First-principles data

Formula	Space group	Method	Result
tetragonal Sc4AsSe4	No. 87	r2SCAN	occupied Se 4p band centre relative to E_F -4.29 eV
hexagonal cesium ytterbium sulfide CsYbS2	No. 194	r2SCAN+rVV10	occupied S 3p band centre relative to E_F -1.64 eV
monoclinic rubidium manganese neptunium telluride Rb3MnNp2Te6	No. 12	r2SCAN+rVV10	occupied Np 5f band centre relative to E_F -0.90 eV; 5s-projected electron count per Te site in the occupied bands 1.7; occupied Te 5s band centre relative to E_F -10.42 eV; 5p-projected electron count per Te site in the occupied bands 4.7; occupied Te 5p band centre relative to E_F -2.04 eV
trigonal magnesium tin arsenide MgSn4As5	No. 156	r2SCAN+rVV10	occupied As 4p band centre relative to E_F -2.86 eV
orthorhombic silver magnesium indium telluride AgMgIn2Te4	No. 42	r2SCAN+rVV10	occupied Te 5s band centre relative to E_F -11.96 eV; 5p-projected electron count per Te site in the occupied bands 4.6; occupied Te 5p band centre relative to E_F -3.41 eV
tetragonal AgMg2GeSe4	No. 121	r2SCAN+rVV10	occupied Se 4p band centre relative to E_F -3.71 eV
tetragonal thallium chromium chloride Tl3Cr2Cl7	No. 139	r2SCAN+U+rVV10	occupied Cl 3p band centre relative to E_F -4.35 eV
hexagonal tin tantalum sulfide SnTaS2	No. 187	r2SCAN	occupied S 3p band centre relative to E_F -4.19 eV
monoclinic In-Sn-Bi compound In2SnBi3	No. 11	r2SCAN+rVV10	occupied Sn 5p band centre relative to E_F -2.94 eV; 6s-projected electron count per Bi site in the occupied bands 1.8; occupied Bi 6s band centre relative to E_F -10.82 eV; 6p-projected electron count per Bi site in the occupied bands 3.1; occupied Bi 6p band centre relative to E_F -2.76 eV
triclinic thallium manganese iodide Tl2MnI5	No. 1	r2SCAN+U+rVV10	occupied I 5p band centre relative to E_F -1.89 eV
Pb6BiSb2I3	C2/m	r2SCAN+rVV10	occupied Bi 6p band centre relative to E_F -2.52 eV; 5s-projected electron count per Sb site in the occupied bands 1.6; occupied Sb 5s band centre relative to E_F -9.47 eV; 5p-projected electron count per Sb site in the occupied bands 3.6; occupied Sb 5p band centre relative to E_F -2.76 eV; 5p-projected electron count per I site in the occupied bands 5.2
monoclinic Y6InAs2Te3	No. 12	r2SCAN+rVV10	occupied As 4s band centre relative to E_F -11.30 eV; 4p-projected electron count per As site in the occupied bands 4.0; occupied As 4p band centre relative to E_F -3.22 eV; 5s-projected electron count per Te site in the occupied bands 1.6; occupied Te 5s band centre relative to E_F -12.43 eV; 5p-projected electron count per Te site in the occupied bands 4.6